## zinc blende SiGe(110) surface, hydrogen-terminated film, 15.9 Å thick
DFT (PBE) results
centre-to-centre vertical distance between the film's highest and lowest atoms other than hydrogen: 13.81 angstrom
minimum pair distance r_min (H atoms omitted): 2.409 angstrom

## diamond-cubic Ge(111) surface (Fd-3m), hydrogen-terminated film, 19.7 Å thick
DFT (PBEsol) results
centre-to-centre vertical distance between the film's highest and lowest atoms other than hydrogen: 17.09 angstrom
minimum pair distance r_min (H atoms omitted): 2.445 angstrom

## Si (Ia-3), (001) surface, 6.7 Å film, hydrogen-capped
DFT (PBE) results
centre-to-centre vertical distance between the film's highest and lowest atoms other than hydrogen: 4.487 angstrom
minimum pair distance r_min (H atoms omitted): 2.319 angstrom

## 3C-SiC(110) surface (F-43m), hydrogen-terminated film, 15.4 Å thick
DFT (PBEsol) results
centre-to-centre vertical distance between the film's highest and lowest atoms other than hydrogen: 13.87 angstrom
minimum pair distance r_min (H atoms omitted): 1.871 angstrom